formula  space group  system  method  remark  result
Ti + Sb system (two neutral atoms in free space)  -  lowest electronic state found, positive when Sb carries the partial positive charge  scalar-relativistic r²SCAN  -  dipole moment μ at an interatomic distance of 0.6 Å -3.97 D; dipole moment μ at an interatomic distance of 0.7 Å -2.93 D; dipole moment μ at an interatomic distance of 0.8 Å -2.62 D; dipole moment μ at an interatomic distance of 0.9 Å -3.06 D; dipole moment μ at an interatomic distance of 1 Å -5.36 D; dipole moment μ at an interatomic distance of 1.1 Å -5.01 D
a free-standing (100) film of 6 cation layers cut from antipolar orthorhombic (Pbca) Hf0.5Zr0.5O2  -  indexed on a 10.0 × 5.2 × 5.1 Å cell, Hf and Zr in alternate planes, at -3% biaxial strain, bare  r²SCAN+rVV10  not checked against measurements; it may have no barrier to the lower form; only metastable  average nearest-neighbour bond length in cation plane 1 counted inwards from the surface (mean of upper and lower faces) 2.049 Å; average nearest-neighbour bond length in cation plane 2 counted inwards from the surface (mean of upper and lower faces) 2.088 Å; average nearest-neighbour bond length in cation plane 3 counted inwards from the surface (mean of upper and lower faces) 2.127 Å
Si3N4  P6_3/m  β-Si3N4 prototype, sheared along [-12-10] on (10-10), all other stresses zero  r²SCAN  -  deformation energy (21% strain in shear) 165.8 meV per atom; deformation energy (24.5% strain in shear) 225.2 meV per atom; deformation energy (26.2% strain in shear) 259.0 meV per atom; deformation energy (26.7% strain in shear) 268.9 meV per atom
VHfSi  P4/nmm  structure optimized with r2SCAN  PBEsol + Boltzmann transport with a constant mean free path  not checked against measurements  Δρ_⊥/ρ_0 (orbital, averaged over three axes, Bλ = 100 T·nm) 1.3 %; Δρ_⊥/ρ_0 (orbital, averaged over three axes, Bλ = 1000 T·nm) 30 %; longitudinal orbital magnetoresistance Δρ/ρ at Bℓ = 100 T nm, averaged over three axes 0.35 %; longitudinal orbital magnetoresistance Δρ/ρ at Bℓ = 1000 T nm, averaged over three axes 6.9 %
Co + Hf system (two neutral atoms in free space)  -  lowest-energy electronic solution found, vs. two non-interacting atoms  scalar-relativistic Hartree-Fock  not checked against measurements  E_int at R = 0.3 Å 10605.7 eV; E_int at R = 0.35 Å 7015.2 eV; E_int at R = 0.4 Å 4724.9 eV; E_int at R = 0.45 Å 3275.2 eV; E_int at R = 0.5 Å 2336.3 eV; E_int at R = 0.6 Å 1253.1 eV
abstraction saddle point of the gas-phase reaction HfCl4 + SiCl3 → HfCl3 + SiCl4  -  doublet pathway  ωB97X-D3(BJ)  -  summed atomic spin populations Σρ_spin of the reactant 1 fragment 0.48
the aqueous cleavage of the Si-O bond of Si(OSiH3)F2-OSiH3 (a cluster model of SiO2) by F⁻  -  3 further explicit waters, etchant at 1 mol/L, associative path  DLPNO-CCSD(T)/CBS//B3LYP-D4 plus ωB97M-V/SMD solvation  this method missed its lab check; in ωB97M-V/SMD it lies below a neighboring minimum, so is no barrier from that side  Gibbs free energy of the first transition state (Si-F bond formation) relative to the separated reactants at 25 °C 22.7 kJ/mol
Si52N56H16 model of Si-rich a-SiN:H with 13% hydrogen content  -  reaction Si-N + H2 → Si-H + H-N of one molecule with one Si-N bond, reactant complex, one representative bond of original length 1.71 Å between the attacked Si (bound to 4 N) and the leaving N (bound to 3 Si, at 105° and 117° to the bond)  r²SCAN+rVV10  the glass is a bond-switching model  net atomic charge on the attacked Si (Bader) 3.08 e; net Bader charge on the departing N -2.31 e; Bader charge on the attacking H atom of the molecule 0.00 e; partial charge (Bader) on the transferred H -0.01 e
Ni2Si  Pnma  Ni vacancy (V_Ni), 4-fold Wyckoff position with site symmetry .m., lowest-energy such configuration found  RPBE + dilute-defect thermodynamics with r²SCAN vibrations  the same calculation in r2SCAN missed its lab check on diffusion in compounds  log10 of the equilibrium defect concentration per lattice site at 400 °C in the stoichiometric crystal -6.3; base-10 logarithm of the equilibrium number of defects per lattice site at 400 °C in off-stoichiometric material with 0.2 at.% excess nickel -7.6; base-10 logarithm of the equilibrium number of defects per lattice site at 400 °C in off-stoichiometric material with 0.2 at.% excess silicon -2.5
aqueous [Zr(NO3)(OH)3(H2O)2]  -  distorted octahedral, singlet, ligand bound by 1 O; ligand, in any protonation state: nitrate  ωB97M-V/SMD//B3LYP-D4 with no outer waters  -  net atomic charge of zirconium from intrinsic atomic orbitals 1.73 e; IAO charge on the NO3 ligand -0.72 e; average IAO charge per hydroxide ligand -0.44 e; average H2O ligand charge (IAO) 0.15 e; most positive IAO partial charge among the hydrogen atoms 0.441 e
a-HfO2 (6.7 OH/nm²)  -  reaction MoCl5 → MoCl4* + Cl*, 1.19 nm² supercell  r²SCAN+rVV10  this method missed its lab check on barriers; one patch of a glass that a learned potential made; other bonds change too  transition-state energy relative to the separated reactants -2.58 eV
the reaction Co(CH3CH(CH3)NCHCNCH(CH3)CH3)(iPr-dad)* → Co(iPr-dad)* + CH3CH(CH3)NCHCNCH(CH3)CH3* on Si-terminated CoSi2(111)  -  iPr-dad: 1,4-diisopropyl-1,4-diazabutadiene  optB88-vdW//rev-vdW-DF2  the same calculation in rev-vdW-DF2 missed its lab check; close to its periodic image, so may depend on the cell's size; the barrier may be too low, as DFT didn't follow the whole path; the barrier may be far too high, as the path may not begin at the reactant's lowest pose; DFT didn't follow the whole path  forward barrier E_a,fwd, referenced to the adsorbed reactant 0.75 eV
monoclinic (P21/c) ZrO2 with Y on 12.5% of the cation sites and compensating vacancies on 3.12% of the O sites  -  stress-free, one quasi-random Zr28Y4O62 cell  r²SCAN  -  direction-averaged clamped-strain static permittivity 19.8; direction-averaged optical permittivity 4.68; smallest principal component of the clamped static dielectric tensor 17.1; intermediate principal clamped static permittivity ε^S 20.3; highest principal static k value at fixed strain 21.9
OH-terminated α-Al2O3(0001) with 15.3 bridging OH nm⁻²  -  band of the bend of OH bonded to two Al (the highest in wavenumber of 4 such; one mode per cell) at the reacting site after the step O-H* + MoOCl4 → O-MoOCl3* + HCl, cell area 1.4 nm²  r²SCAN+rVV10  such values missed their lab check in r2SCAN+rVV10; the product may have lower forms  harmonic frequency ω 987 cm⁻¹; harmonic wavenumber with deuterium substituted for hydrogen 746 cm⁻¹
reaction RuO(Cp)* → Ru(Cp)* + O* on Ru(0001)  -  -  r²SCAN+rVV10//rev-vdW-DF2  the same calculation in rev-vdW-DF2 missed its lab check  forward barrier E_a,fwd, referenced to the adsorbed reactant 0.17 eV
Li + V system (two neutral atoms in free space)  -  lowest-energy electronic solution found, vs. two non-interacting atoms  scalar-relativistic ωB97M-V  not checked against measurements  E_int at R = 2.2 Å -0.903 eV